Calculated properties

r²SCAN, from the Fermi surface predicts that BaAuP [P63/mmc] has a mean plasma frequency of 1.05 eV.

HSE06 predicts that rhombohedral ScSb3S6 [R-3] (carriers: electrons, level: amset-hse06, length: 25, thickness: 8, oxide: 2, gates: 2, supply: 1.5, off: -16, permittivity: 34.1) has a mobility of electrons along the channel of 5.9 cm²/(V s) and a rate at which polar phonons scatter the channel's electrons of 166.6 per ps.

r²SCAN predicts that orthorhombic V2F7 [Imma] has a calculated band gap of 0.53 eV.

an index that was given by hand predicts that Mn2Co4GaGe [R-3m] (gap: HSE06, wavelength: 248, period: 100, width: 30, height: 150) (remark: with an index that was given by hand) has a wire-grid extinction ratio at 248 nm of 24.5 dB, a wire-grid transmittance at 248 nm of 47 %, a film's refractive index n at 248 nm of 1.61 and a film's extinction coefficient k at 248 nm of 2.37.

r²SCAN+U gives FeZrSbO6 [P312] a bulk modulus of 206 GPa.

HSE06 predicts that monoclinic Zn2Al2S5 [C2] has a magnetic moment of 0.00 μB per atom.

PBE0 predicts that baddeleyite-type scandium oxyfluoride has a calculated least direct gap of 7.36 eV, a density of 3.87 g/cm³ and an energy above competing phases of -12 meV/atom.

r²SCAN predicts that rhombohedral YCo3 [R-3m] has a density of 7.51 g/cm³, an energy above competing phases of 42 meV/atom, a cohesive energy of 4.66 eV/atom and a states at Fermi level of 0.88 per eV per atom.

r²SCAN gives the (010) surface of BaFeF4 [Cmc21] a surface energy of 0.37 J/m².

r²SCAN predicts that hexagonal Ba3CoN3 [P63/m] has a magnetic moment of 0.00 μB per atom.

r²SCAN gives KZn4P3 [R-3m] a density of 4.10 g/cm³, an energy above competing phases of -8 meV/atom and a cohesive energy of 2.52 eV/atom.

r²SCAN gives the (001) surface of Y2O2Te [I4/mmm] an ionization energy of 6.16 eV.

r²SCAN gives the (101) surface of KY(TeO3)2 [Pnma] an ionization energy of 5.55 eV.

r²SCAN predicts that the (100) surface of Pb2In3Cl7 [Cmc21] has a surface energy of 0.04 J/m².

r²SCAN+rVV10 gives Bi3Sb2Te2 [C2/m] a volume of 34.8 Å³ per atom.

G0W0 from r²SCAN predicts that orthorhombic Rh2Ge [Pnma] has a lifetime of electrons at 2 eV by G0W0 of 6.1 fs, an inelastic mean free path of electrons at 2 eV by G0W0 of 2.8 nm, an inelastic mean free path of electrons at 5 eV by G0W0 of 1.4 nm, a lifetime of holes at 2 eV by G0W0 of 3.1 fs and an inelastic mean free path of holes at 2 eV by G0W0 of 0.5 nm.